* amorphous In-Ga-Zn oxide (In:Ga:Zn = 1:3:6), O atom (bonded to 1 In, 2 Ga and 1 Zn; 3.15 Å from the defect) at an O vacancy (charge 0; the missing O was bonded to 1 Ga and 3 Zn; nearest metals Zn at 1.4 Å, Zn at 1.6 Å, Zn at 2.0 Å, Ga at 2.5 Å and Zn at 2.9 Å): LAK on r²SCAN geometries (remark: such values missed their lab check; a learned potential made the glass) ¹⁷O quadrupole coupling C_Q (eQV_zz/h) 3.52 MHz
* CH3NH adsorbed on Ru(10-15): optB88-vdW//rev-vdW-DF2 (remark: the same calculation in rev-vdW-DF2 missed its lab check) ΔE_form with CH4, NH3 and H2 gases as the energy reference -0.45 eV
* the gas-phase dissociative electron attachment e⁻ + Hf(CH2SiMe3)Cl3 → HfCl3 + CH2SiMe3⁻: ωB97M-V//ωB97X-D3(BJ) (remark: not checked against measurements) minimum energy thermochemically required for the reaction at 0 K 2.72 eV
* SiClF adsorbed on Si-terminated t-MoSi2(112): optB88-vdW//rev-vdW-DF2 (remark: the same calculation in rev-vdW-DF2 missed its lab check) formation energy referenced to gas-phase HF, SiH4, HCl and H2 -2.65 eV
* substrate-free Hf0.5Zr0.5O2 film 5 cation layers thick, cut parallel to the (111) plane of the monoclinic P21/c crystal, alternating Hf/Zr planes, (2×1) surface cell, no adsorbates: r²SCAN+rVV10 (remark: this method missed its lab check) Δd_1,2/d_bulk (cation layers counted from the surface, average of both surfaces) -0.2 %, Δd_2,3/d_bulk (cation layers counted from the surface, average of both surfaces) 0.2 %
* amorphous Si3N4 with 4.3 NH2 and 4.3 NH per nm², reaction NH2* + EtOH → OEt* + NH3 (EtOH = ethanol), 1.16 nm² cell: ωB97M-V//r²SCAN+rVV10 (remark: not checked against measurements; its edge-sharing tetrahedra may be unusually reactive; one patch of a glass that a learned potential made; the slab has a lower form) ΔE, separated reactants → adsorbed products -1.27 eV, ΔE, separated reactants → separated products -0.75 eV, gaseous product desorption energy 0.51 eV
* wz-GaN:Zn,Zr with 4.17% Zn and 4.17% Zr as percentages of all cation sites, zero stress, one Ga44Zn2Zr2N48 SQS supercell, coherent switching path through the planar layered-hexagonal structure: r²SCAN+rVV10 (remark: this method missed its lab check; real films switch at far lower fields) ideal coercive field from the steepest point of the switching energy profile, forward 35.9 MV/cm, backward intrinsic coercive field (maximum-slope estimate from the switching path) 35.3 MV/cm
* coherently strained Nb on Au(100), 1 atomic layer: r²SCAN+rVV10 electron work function 4.75 eV, shortest adlayer–Au(substrate) interatomic distance, first adlayer 2.86 Å, mean Bader charge per first-layer atom 0.55 e, size of the outermost atomic layer's Hirshfeld spin moment, per atom 0.18 μ_B, E_d − E_F of the surface layer 0.51 eV
* gas-phase reaction Al(N(CH3)2)F2 → AlHF2 + CH3NCH2: r²SCAN-D4//PBE0-D3(BJ) (remark: not checked against measurements) molar reaction enthalpy at 298 K 182.8 kJ mol⁻¹
* InGaZnO4 in the amorphous phase, Zn atom (bonded to 5 O; 3.81 Å from the defect) at an O vacancy (charge +2; the missing O was bonded to 1 Ga and 2 Zn; nearest metals Zn at 2.0 Å, Zn at 2.0 Å, Ga at 2.6 Å, Ga at 2.9 Å and In at 3.7 Å): HSE06 on r²SCAN geometries (remark: such values missed their lab check; a learned potential made the glass; includes a lasting rearrangement of the glass) ⁶⁷Zn quadrupole coupling constant (C_Q) -26.3 MHz
* a-Al2O3 with a surface OH coverage of 7.2 per nm², W(CO)6 adsorbed on a full inhibitor layer of aniline (bound by aniline + OH* → C6H6N* + H2O; 4.5 per nm²), 1.11 nm² supercell, gas pressure 10 Pa: transition-state theory on r²SCAN+rVV10 (remark: not checked against measurements; one patch of a glass that a learned potential made; the slab has a lower form; with estimated vibrations) log10 of the equilibrium site occupancy (fraction of sites) by the intact molecule at 250 °C, neglecting reactions -10.2
* free-standing (-201) nanosheet of β-Ga2O3 (C2/m) containing 10 layers of cations, hkl relative to a 12.2 Å × 3.0 Å × 5.8 Å cell, unpassivated: r²SCAN+rVV10 (remark: not checked against measurements) effective coordination number (ECoN) of cation layer 1, counted from the surface (average of the two surfaces) 4.6, effective coordination number (ECoN) of cation layer 2, counted from the surface (average of the two surfaces) 4.7, effective coordination number (ECoN) of cation layer 3, counted from the surface (average of the two surfaces) 4.9, effective coordination number (ECoN) of cation layer 4, counted from the surface (average of the two surfaces) 4.9, effective coordination number (ECoN) of cation layer 5, counted from the surface (average of the two surfaces) 4.9